Relaxed structures from a DFT study of the aqueous cleavage of the Si-C bond of Si(OH)3-CH2OH (a cluster model of a low-k film, as made or after a plasma) by HF2⁻; 3 further explicit waters

They can include metastable forms and fragments. Learned potentials proposed many of the starting structures.

The reactants' complex (1 C, 2 F, 13 H, 7 O and 1 Si atoms, charge -1, singlet), relaxed in B3LYP-D4 in a continuum of water:
24
pbc="F F F"
O -0.524 0.783 2.265
Si -0.626 -0.311 1.053
O 0.775 -1.127 0.795
O -1.047 0.508 -0.318
C -1.921 -1.547 1.593
O -2.145 -2.513 0.553
F 2.516 -0.153 -0.95
F 1.755 -1.048 -2.929
O 1.201 2.212 -0.828
O 1.233 2.807 1.846
O -0.928 -0.838 -2.64
H 0.124 1.532 2.176
H 1.447 -0.759 0.168
H -1.038 0.009 -1.181
H -2.855 -1.009 1.837
H -1.586 -2.043 2.524
H -2.825 -3.136 0.848
H 2.129 -0.636 -2.016
H 1.799 1.435 -0.92
H 0.317 1.794 -0.768
H 2.106 2.615 2.22
H 1.333 2.668 0.869
H -1.277 -0.315 -3.377
H 0.036 -0.925 -2.82

An intermediate (1 C, 2 F, 13 H, 7 O and 1 Si atoms, charge -1, singlet), relaxed in B3LYP-D4 in a continuum of water:
24
pbc="F F F"
O 2.41 0.138 1.274
Si 0.834 -0.423 1.27
O -0.42 0.702 1.283
O 0.908 -0.316 -0.562
C 0.431 -2.269 1.116
O 0.103 -2.957 2.335
F 0.815 -0.502 3.024
F 1.611 1.697 -1.626
O -2.179 1.37 -0.739
O -0.533 3.019 -2.241
O -1.333 -0.927 -1.909
H 2.772 0.257 2.163
H -0.743 0.916 2.171
H 0.096 -0.612 -1.06
H 1.295 -2.764 0.636
H -0.412 -2.389 0.413
H 0.295 -2.345 3.064
H 1.245 0.607 -1.031
H -1.663 2.002 -1.295
H -1.582 1.178 0.021
H 0.316 2.529 -2.048
H -0.676 2.913 -3.193
H -1.791 -1.693 -1.532
H -1.798 -0.132 -1.534
